Simulation summary

r2SCAN run on Fe₂Rh (No. 65) finished: net spin moment = 2.33 μB per atom
the learned potential PET-MAD, at its own relaxed structure and not DFT's run on HgO₃Re (No. 216) finished: MLIP-relaxed volume = 14.03 Å³ per atom, ML-potential energy of formation for structures optimised with the same potential = -1.244 eV/atom, machine-learned force field energy above the hull of competing phases at MLFF-optimised geometries = 163 meV atom⁻¹
r²SCAN+rVV10 run on Bi₂O₅Ta (No. 14) finished: V/N = 14.7 Å³ per atom
r2SCAN run on L12 MnPd3 (Pm-3m) finished: volumetric mass density = 10.46 g/cm3, energy relative to competing phases = -1 meV atom⁻¹, E_coh = 4.24 eV/atom, Fermi-level density of states = 0.79 per eV per atom
r²SCANh run on N₅Nb₂Ta (No. 63) finished: V/N = 12.7 Å³ per atom
r2SCAN run on B₁₂Be₂Sc (No. 225) finished: volumetric mass density = 3.00 g/cm3, energy relative to competing phases = 348 meV atom⁻¹, E_coh = 5.65 eV/atom, Fermi-level density of states = 0.10 per eV per atom
r2SCAN run on Co₄Ge₄Ta (No. 4) finished: net spin moment = 0.00 μB per atom
r2SCAN run on GaSi₅ (No. 164) finished: volumetric mass density = 2.89 g/cm3, energy relative to competing phases = 23 meV atom⁻¹, E_coh = 4.34 eV/atom, Fermi-level density of states = 0.06 per eV per atom
r²SCAN+rVV10 run on andalusite (Al₂O₅Si) finished: shear modulus = 98 GPa, Young's modulus = 245 GPa [lab value: shear modulus = 97.7 GPa (andalusite, single crystal, Reuss average of single-crystal stiffnesses, Brillouin scattering); Al2O5Si (sillimanite, Pnma): Young's modulus = 236 GPa (single crystal, isotropic average)]
r2SCAN run on NdSbTi₅ (No. 139) (remark: 4f moments left out; the magnetic order is undecided) finished: maximum atomic magnetic moment μ_max = 0.91 μB, magnetic polarization J = 0.05 T, abs(P(E_F)) = 15 %, min(E_non-FM) − E_FM = -40 meV per magnetic atom
vdW-DF-cx run on gallium selenide (No. 15) finished: volumetric mass density = 5.69 g/cm3 [lab value: GaSe (hexagonal): density = 5.03 g/cm³ (300 K)]
r²SCAN+rVV10 run on Ga₂Pt₂Te₅ (No. 164) finished: net spin moment = 0.00 μB per atom
r2SCAN run on Ir₃Ni₂Pa (No. 191) finished: volumetric mass density = 16.49 g/cm3, E_coh = 6.67 eV/atom, Fermi-level density of states = 0.691 per eV per atom
r2SCAN run on CuNbO₄ (No. 12) finished: calculated bandgap = 1.02 eV
r2SCAN run on Fe₅O₁₅Ta₃ (No. 15), (101̄) slab finished: surface formation energy = 0.89 J m⁻²
r2SCAN run on Ba₂S₅W (No. 62) finished: V/N = 27.4 Å³ per atom